Task: estimate the r2SCAN+rVV10 result for the reaction GeH3* → GeH* + H2(g) (elimination from an adsorbed fragment; the group's H leaves with one of its own H atoms) at two bonded surface atoms (Si-GeH3 and Si-H) on otherwise H-saturated Si(110) (1.25 nm² slab cell) (remark: not checked against measurements; a higher saddle may lie on the way; the saddle covers only part of the step; the surface rearranged as it relaxed).
Answer: forward reaction barrier, Ea,fwd 1.71 eV and reverse barrier from the adsorbed products 0.41 eV

Task: estimate the ωB97M-V//r2SCAN+rVV10 result for the reaction HCOOH → O2CH* + H* (by O-H scission, opening one of the surface's Si-O bonds) on methylated amorphous SiO2 (a model of SiOCH), with 2.8 Si-CH3 and 1.4 OH per nm² (1.45 nm² cell) (remark: r2SCAN+rVV10 missed its lab check on barriers; one patch of a glass that a learned potential made; the slab may have a lower form).
Answer: reaction barrier from the adsorbed state 1.69 eV and transition-state energy relative to the separated reactants 0.92 eV

Task: estimate the HSE06-D3(BJ)//r2SCAN+rVV10 result for the reaction Ge (second layer) + Si (top layer) → Ge (top layer) + Si (second layer) (direct exchange between the top two layers; the two bonded atoms swap places directly, with no adatom or vacancy to help) on Cl-passivated Si(001)-(2×1) with +3.0% biaxial in-plane strain (2.51 nm² slab cell) (remark: not checked against measurements).
Answer: forward reaction barrier, Ea,fwd 3.68 eV and reverse reaction barrier 3.34 eV

Q: What does r2SCAN+rVV10 give for the reaction N-H* + GaMe3 → N-GaMe2* + CH4 (first ligand exchange) on GaN(101̄0) with NH₂ on every surface Ga and H on every surface N, one per atom (0.99 nm² slab cell) (remark: this method missed its lab check on barriers; a higher saddle may lie on the way)?
A: The energy barrier measured from the adsorbed state is 1.43 eV, the transition-state energy relative to the separated reactants is 0.24 eV, the reverse barrier from the adsorbed products is 1.81 eV and the overall reaction barrier, maximum energy rise from any state to a subsequent state, including product desorption is 1.43 eV.